When a neutral vacancy on the selenium sublattice (site 3 of 3) in ordered HfSnS$_{2.5}$Se$_{1.5}$ (Pm, #6) (calculated in a cell of 24 atoms) is calculated with r2SCAN0 (remark: doubtful: the moment doesn't fit the electron count, so bands are partly filled on this k-mesh), the calculated widest band gap in the vicinity of the Fermi level is 0.547 eV, the calculated HOMO-LUMO energy gap ΔE$_{HL}$ is 0.000 eV, the net spin magnetization integrated over the cell is 1 Bohr magnetons and the maximum local spin moment is 0.178 Bohr magnetons. We ran HSE on a (110)-oriented film of HfAu$_{2}$Zn (~9 Å thick, outermost Hf replaced by Sc) and found that its calculated band gap E$_{g}$ is 0.0 eV.